Simulation summary

α-Al₂O₃ (0001) (hydroxylated, bridging OH: 15.3 nm⁻²), C atom (bonded to 3 H and Al; one of 2 alike) of intact adsorbed AlMe2F, adsorbed at an areal density of 0.73/nm² by HSE06 ΔSCF on r2SCAN+rVV10 geometries (remark: not checked against measurements) -> core-level C 1s binding-energy shift (relative to C bonded to 3 H and Al in gaseous AlMe2F) -2.31 eV
amorphous SiO2 with 4.1 OH per nm², C atom (in a molecule with no bond to the surface; bonded to H, 2 C and Hf; one of 8 alike) of intact adsorbed Hf(MeCp)2Me(OMe), coverage 0.69 per nm² by r2SCAN ΔSCF on r2SCAN+rVV10 geometries (remark: not checked against measurements; one small patch, and a learned potential made the glass; the surface is metastable, as it has a lower form) -> core-level C 1s binding-energy shift (relative to C bonded to H, 2 C and Hf in gaseous Hf(MeCp)2Me(OMe), 1.41, 1.42 and 2.52 Å from its heavy neighbours) 0.15 eV, initial-state part of the C 1s shift (relative to C bonded to H, 2 C and Hf in gaseous Hf(MeCp)2Me(OMe), 1.41, 1.42 and 2.52 Å from its heavy neighbours) 0.78 eV, final-state (screening) part of the C 1s shift (relative to C bonded to H, 2 C and Hf in gaseous Hf(MeCp)2Me(OMe), 1.41, 1.42 and 2.52 Å from its heavy neighbours) -0.63 eV
amorphous Si3N4 with 4.3 NH2 and 4.3 NH per nm², C atom (bonded to 3 H and N; one of 8 alike) of intact adsorbed Sn(NMe2)4, coverage 0.86 per nm² by HSE06 ΔSCF on r2SCAN+rVV10 geometries (remark: not checked against measurements; one small patch, and a learned potential made the glass; the surface is metastable, as it has a lower form; partly dissociated, with a bond stretched by over 18%; a bond of the surface opens) -> core-level C 1s binding-energy shift (relative to C bonded to 3 H and N in gaseous Sn(NMe2)4) -0.85 eV
Ru(0001), with a quarter layer of O in hcp hollows (2×2), C atom (bonded to H, 2 C and Co, and to Ru of the surface) of intact adsorbed CoCp2, coverage 0.99 per nm² by RPBE ΔSCF on r2SCAN+rVV10 geometries (remark: not checked against measurements) -> core-level C 1s binding-energy shift (relative to C bonded to 4 H in gaseous CH4, after adding the adsorbate-free surface's work function) -0.92 eV
hydroxylated monoclinic HfO2(-111), with 2.3 terminal OH and 2.3 bridging OH per nm², C atom (bonded to H, 2 C and Hf; one of 8 alike) of intact adsorbed Hf(MeCp)2Me(OMe), coverage 0.76 per nm² by r2SCAN ΔSCF on r2SCAN+rVV10 geometries (remark: not checked against measurements) -> core-level C 1s binding-energy shift (relative to C bonded to H, 2 C and Hf in gaseous Hf(MeCp)2Me(OMe), 1.41, 1.42 and 2.53 Å from its heavy neighbours) -0.25 eV, initial-state part of the C 1s shift (relative to C bonded to H, 2 C and Hf in gaseous Hf(MeCp)2Me(OMe), 1.41, 1.42 and 2.53 Å from its heavy neighbours) 0.57 eV, final-state (screening) part of the C 1s shift (relative to C bonded to H, 2 C and Hf in gaseous Hf(MeCp)2Me(OMe), 1.41, 1.42 and 2.53 Å from its heavy neighbours) -0.82 eV
clean RuAl(110) surface, C atom (bonded to 3 H and C; C-C 1.52 Å) of intact adsorbed GaEt3, adsorbed at an areal density of 1.00/nm² by RPBE ΔSCF on r2SCAN+rVV10 geometries (remark: not checked against measurements; partly dissociated, with a bond stretched by over 18%; at best metastable, as a reacted form is lower) -> core-level C 1s binding-energy shift (relative to C bonded to 3 H and C in gaseous GaEt3, after adding the adsorbate-free surface's work function) -1.28 eV
adsorbate-free Mo (110) facet, C atom (bonded to 4 C) of intact adsorbed tBuCOOH, adsorbed at an areal density of 0.89/nm² by PBEsol ΔSCF on r2SCAN+rVV10 geometries (remark: not checked against measurements) -> core-level C 1s binding-energy shift (relative to C bonded to 4 C in gaseous tBuCOOH, after adding the adsorbate-free surface's work function) -1.17 eV
adsorbate-free Ir (111) facet, C atom (bonded to 2 H and 2 C; one of 2 alike) of intact adsorbed (1,3-cyclohexadiene)(methylcyclopentadienyl)iridium, adsorbed at an areal density of 0.98/nm² by RPBE ΔSCF on r2SCAN+rVV10 geometries (remark: not checked against measurements; partly dissociated, with a bond stretched by over 18%; the hole is probably overscreened in this small cell; a charge-transfer final state, so the main line may lie higher) -> core-level C 1s binding-energy shift (relative to C bonded to 2 H and 2 C in gaseous Ir(MeCp)(chd), after adding the adsorbate-free surface's work function) 1.01 eV
pristine CoSi₂(111) terminated by a complete Si–Co–Si triple layer, C atom (bonded to O and 2 C, and to Co of the surface) of intact adsorbed acetylacetone (enol), adsorbed at an areal density of 0.91/nm² by PBEsol ΔSCF on r2SCAN+rVV10 geometries (remark: not checked against measurements) -> core-level C 1s binding-energy shift (relative to C bonded to O and 2 C in gaseous Hacac, 1.25, 1.43 and 1.50 Å from its heavy neighbours, after adding the adsorbate-free surface's work function) -2.11 eV
silicon (100) surface (2×1) whose dimers each carry one hydrogen atom and one NH₂ group, with all the groups on the same side of the row, C atom (bonded to 3 H and In; one of 3 alike) of intact adsorbed InMe3, adsorbed at an areal density of 0.85/nm² by r2SCAN ΔSCF on r2SCAN+rVV10 geometries (remark: not checked against measurements) -> core-level C 1s binding-energy shift (relative to C bonded to 3 H and In in gaseous InMe3) -2.01 eV, initial-state part of the C 1s shift (relative to C bonded to 3 H and In in gaseous InMe3) -0.74 eV, final-state (screening) part of the C 1s shift (relative to C bonded to 3 H and In in gaseous InMe3) -1.27 eV
adsorbate-free Cu (111) facet, C atom (in C8H8O2Ru; bonded to H, 2 C and Ru; one of 4 alike) of reacted tricarbonyl(1,3-cyclohexadiene)ruthenium (split into C8H8O2Ru (on Cu) and CO (on Cu)), adsorbed at an areal density of 1.14/nm² by PBEsol ΔSCF on r2SCAN+rVV10 geometries (remark: not checked against measurements; other products may be lower) -> core-level C 1s binding-energy shift (relative to C bonded to H, 2 C and Ru in gaseous Ru(chd)(CO)3, 1.43, 1.51 and 2.22 Å from its heavy neighbours, after adding the adsorbate-free surface's work function) -1.34 eV
bare amorphous InGaZnO4, C atom (bonded to 2 C and 2 Co) of intact adsorbed dicobalt hexacarbonyl tert-butylacetylene, coverage 0.86 per nm² by PBEsol ΔSCF on r2SCAN+rVV10 geometries (remark: not checked against measurements; one small patch, and a learned potential made the glass) -> core-level C 1s binding-energy shift (relative to C bonded to 2 C and 2 Co in gaseous CCTBA) -0.19 eV
bare NiSi(010), in the setting Pnma, whose b is the shortest axis, C atom (in CH3Zn; bonded to 3 H and Zn, and to Ni of the surface) of reacted ZnMe2 (split into CH3Zn (on Ni and Si) and CH3 (on Si)), coverage 0.89 per nm² by r2SCAN ΔSCF on r2SCAN+rVV10 geometries (remark: not checked against measurements; the thin slab distorts; the surface is metastable, as it has a lower form; other products may be lower) -> core-level C 1s binding-energy shift (relative to C bonded to 3 H and Zn in gaseous ZnMe2, after adding the adsorbate-free surface's work function) -1.58 eV, initial-state part of the C 1s shift (relative to C bonded to 3 H and Zn in gaseous ZnMe2, after adding the adsorbate-free surface's work function) 1.28 eV, final-state (screening) part of the C 1s shift (relative to C bonded to 3 H and Zn in gaseous ZnMe2, after adding the adsorbate-free surface's work function) -2.86 eV